Computed values

Compound  System  Method  Remark  E_vac − EF [eV]
WReSe3Te  atomically thin sheet  r2SCAN  doubtful  4.51
GeGaSbTe4  atomically thin sheet  PBEsol  doubtful  4.33
germanium(II) telluride  atomically thin sheet  LAK  -  4.40
Hf4SeS3Te4  atomically thin sheet  PBEsol  doubtful  4.73
carbon  atomically thin sheet, uniaxial ΔL/L0 = +1% along the in-plane direction orthogonal to a shortest lattice vector  PBE  doubtful  4.29
HfSnS2Se2  atomically thin sheet  rev-vdW-DF2  doubtful  6.35
ZrSnP2Cl2  atomically thin sheet  LDA  doubtful  5.50
HfVS4  atomically thin sheet  LDA  -  6.04
HfSnSe4  atomically thin sheet, fixed HfSnS4 cell  PBEsol  -  5.47
zirconium(IV) telluride  atomically thin sheet  PBEsol  -  4.96
ReMoSe4  atomically thin sheet  PBEsol  -  4.32
VNbS4  sheet, +4% biaxial strain in its plane  PBEsol  doubtful  5.99
ZrReSe4  atomically thin sheet  vdW-DF2  -  5.83
TiVO4  atomically thin sheet  PBE  -  6.37
TiF3  sheet, +2% biaxial strain in its plane  PBEsol  -  4.60
RuPd4AlI2  atomically thin sheet, +2% in-plane biaxial strain  PBEsol  -  4.79
vanadium(IV) sulfide  atomically thin sheet  LDA  doubtful  6.23
MoReTe4  atomically thin sheet  PBEsol  -  4.44
TiMoTe4  atomically thin sheet, fixed WMoTe4 cell  PBEsol  -  4.61
NiO  sheet  HSE06  doubtful: this k-mesh is coarse for a metal  5.09
moly disulfide  atomically thin sheet, fixed TaS2 cell  PBE  -  5.28
SnZrTe4  atomically thin sheet, +1% in-plane biaxial strain  PBE  -  5.31
NbWMoS6  atomically thin sheet  optB86b-vdW  -  5.97
YCI  atomically thin sheet  PBEsol  -  4.35
TaRe2S5Se  atomically thin sheet, uniaxial ΔL/L0 = +2.4% along the in-plane direction orthogonal to a shortest lattice vector  PBEsol  doubtful  4.76
HfPtS2Te2  atomically thin sheet, uniaxial ΔL/L0 = +3% along the in-plane direction orthogonal to a shortest lattice vector  PBEsol  doubtful  4.50
vanadium(IV) telluride  atomically thin sheet, εyy = +2.25%, other strain components zero, y in-plane and ⊥ shortest lattice vector  LDA  -  4.95
NbS2  sheet  RPBE  -  6.01
NbWMo2S5Se3  atomically thin sheet  vdW-DF-cx  doubtful  5.71
SnSSe  sheet, on the lattice of WSSe  PBEsol  -  5.13
TiZrPTe2  atomically thin sheet, uniaxial ΔL/L0 = +2.4% along the in-plane direction orthogonal to a shortest lattice vector  PBEsol  -  5.07
GeBiSbSe4  atomically thin sheet  LDA  doubtful  5.75